DFT results

Within r2SCAN, Y substituting for Ru in RuO2 (space group Pa-3) (1 in 8) is found to have a ΔE_sub of -5.28 eV. Cu substituting for Cd (site 2 of 2) in Ba2Cd2As3 (space group C2/m) (1 in 12) was studied in r2SCAN, where its ΔE_sub equals 0.91 eV. An Ag-for-Hg substitution (site 2 of 2) in Hg2GeTe4 (space group I-4, No. 82) (substituted fraction x = 1/10) was studied in SevenNet-0 (machine-learned potential), where its ΔE_sub equals 0.22 eV. Sb substituting for Zn (site 5 of 5) in Mg3Zn5S5Te3 (space group P3m1) (1 in 15) was studied in WC (remark: doubtful: it includes the strain energy of another functional's geometry), where its ΔE_sub equals 2.01 eV. An Ag-for-Cu substitution in Al7Cu (space group P4/mmm, No. 123) (substituted fraction x = 1/8) was studied in r²SCAN+rVV10, where its ΔE_sub equals 0.44 eV. Within PBEsol, a S-for-N substitution (site 3 of 7) in InSc5YN7 (space group Cm, No. 8) (substituted fraction x = 1/28) is found to have a ΔE_sub of 0.61 eV. An As-for-Ge substitution in In3IrCa3Ge2 (space group P31m, No. 157) (substituted fraction x = 1/6) was studied in r²SCAN+rVV10, where its ΔE_sub equals -1.21 eV. A Ba-for-La substitution in a sheet of LaFI2 (substituted fraction x = 1/9) was studied in PET-OMat-S+D3(BJ) (machine-learned potential), where its ΔE_sub equals 1.08 eV.